Calculated properties

Crystal & Space group & Case & Theory & Remark & Result \\
\hline
orthorhombic CsHg$_2$ & #74 & - & DFT-r2SCAN & - & electronic density of states near the Fermi level (within about 0.2 eV) 0.656 states/eV per atom \\
tetragonal CoNiPt$_2$ & #123 & - & r²SCAN+SOC & - & electronic density of states near the Fermi level (within about 0.2 eV) 0.910 states/eV per atom; maximum atom-resolved spin moment 2.183 μ_B; magnitude of the largest atomic orbital magnetic moment 0.086 μ_B \\
monoclinic HfLu$_3$Pd$_4$ & #8 & uniaxial [001] strain of +1.6% & DFT-r2SCAN & - & electronic density of states near the Fermi level (within about 0.2 eV) 0.556 states/eV per atom; E(ε) − E(0) 1.450 meV per atom; axial stress under uniaxial loading (tensile positive) 1.333 GPa \\
Mg2Nb2Ti & I4/mmm & on the lattice of Mg2Hf2Ti & optB88-vdW & - & electronic density of states near the Fermi level (within about 0.2 eV) 1.421 states/eV per atom \\
tetragonal InRh$_2$Zn & #123 & +2% (110) biaxial strain, out-of-plane dimension fixed & DFT-r2SCAN & - & electronic density of states near the Fermi level (within about 0.2 eV) 0.331 states/eV per atom; ⟨v$_F$⟩ 6.107 10⁵ m/s; E(ε) − E(0) 14.83 meV per atom; avg. in-plane stress (+ = tension) 7.544 GPa \\
tetragonal BiIn & #129 & [100], [001] shear strain component = +2.25% & DFT-r2SCAN & doubtful: it relaxed to a cell whose proportions differ from the given one's by over 8% & electronic density of states near the Fermi level (within about 0.2 eV) 0.244 states/eV per atom; ⟨v$_F$⟩ 6.409 10⁵ m/s; E(ε) − E(0) 1.053 meV per atom; τ 0.452 GPa \\
rhombohedral Bi & - & -0.8% isotropic strain within the (11-20) plane & DFT (LDA) & - & electronic density of states near the Fermi level (within about 0.2 eV) 0.092 states/eV per atom \\
orthorhombic Pd$_2$Ti$_3$W & #65 & under 4.5 GPa & SG4 & - & electronic density of states near the Fermi level (within about 0.2 eV) 0.923 states/eV per atom \\
orthorhombic N$_2$NbZr & #59 & - & DFT (LDA) & - & electronic density of states near the Fermi level (within about 0.2 eV) 0.418 states/eV per atom \\
tetragonal Cu$_2$GaIn$_3$ & #115 & - & GAM & - & electronic density of states near the Fermi level (within about 0.2 eV) 0.377 states/eV per atom \\
orthorhombic CSi$_6$Sn$_3$ & #44 & under 2 GPa & DFT (LDA) & - & electronic density of states near the Fermi level (within about 0.2 eV) 0.130 states/eV per atom \\
orthorhombic Au$_2$In & #36 & - & HISS & doubtful: it relaxed to a cell whose proportions differ from the given one's by over 8% & electronic density of states near the Fermi level (within about 0.2 eV) 0.207 states/eV per atom \\